Computed values

In experiments on O4SmTa (C2/c), the optical gap is 3.68 eV (diffuse reflectance). We ran HSE06 on O4SmTa (space group #15) (remark: 4f levels left out) and found that its computed minimum direct band gap is 5.89 eV and its computed fundamental gap including spin–orbit effects is 5.68 eV.
When KTeO3 (space group I4) (gap: G0W0) is calculated with the Bethe-Salpeter equation (on r²SCAN's bands, from G0W0's gap), the computed first bright exciton energy (based on the G0W0 gap) is 2.50 eV.